triclinic C₁₁H₇O₃Re (space group No. 2); r2SCAN+rVV10; computed least direct gap 3.79 eV; computed band gap with spin-orbit coupling 3.76 eV
Li2Ti2CoRhSn2 (space group P-4m2); r2SCAN meta-GGA; formation energy -0.55 eV per atom
tetragonal Au₃Ba₆N₂ (space group No. 139); r2SCAN meta-GGA; mean interband ε2 from 800 to 2500 nm 13
orthorhombic Ir₆Ti₅Mg (space group No. 71); r2SCAN meta-GGA; nearest neighbours (Ti–Ir) 2.63 Å; nearest neighbours (Mg–Ir) 2.76 Å
Zr2Ir3PtSi4 (space group P-4m2); r2SCAN meta-GGA; shear modulus 65.3 GPa; Young's modulus 178 GPa; Poisson ratio 0.37; density 11.2 g/cm³; hydrostatic bulk modulus 220 GPa; universal anisotropy index 0.60
tetragonal RaSeS₂ (space group No. 113); r2SCAN+rVV10 shifted to the HSE06 gap; refractive index at long wavelengths 2.45; electronic permittivity 5.98; refractive index at 589 nm 2.61; birefringence at long wavelengths 0.081; birefringence at 589 nm 0.109; onset of direct absorption at 1 per μm 2.62 eV
tetragonal Pd₉MnCr₂ (space group No. 123); r2SCAN meta-GGA; formation energy -0.22 eV per atom
tetragonal VZnMg₆O₈ (space group No. 123); r2SCAN meta-GGA; mean spins with what they induce (V) 2.95 μB
orthorhombic CuPrGe₂ (space group No. 63); r2SCAN meta-GGA; electrons per atom (filled shells, Pr 5d) 2.3; band centre from the Fermi level (filled shells, Pr 5d) -2.74 eV; electrons per atom (filled shells, Cu 3d) 9.7; band centre from the Fermi level (filled shells, Cu 3d) -3.85 eV; electrons per atom (filled shells, Ge 4s) 1.4; band centre from the Fermi level (filled shells, Ge 4s) -8.99 eV
orthorhombic RuNi₄W (space group No. 65); r2SCAN meta-GGA; mean Bader charge (W) 0.91 e; mean Bader charge (Ni) -0.14 e; mean Bader charge (Ru) -0.36 e
monoclinic C₁₀H₈ClN₃O₄ (space group No. 4); r2SCAN+rVV10; volume 10.2 Å³ per atom
monoclinic Rh₂Sr₈N (space group No. 12); r2SCAN+rVV10; electrons per atom (filled shells, Rh 4d) 9.1; band centre from the Fermi level (filled shells, Rh 4d) -1.62 eV; electrons per atom (filled shells, N 2p) 4.8; band centre from the Fermi level (filled shells, N 2p) -2.01 eV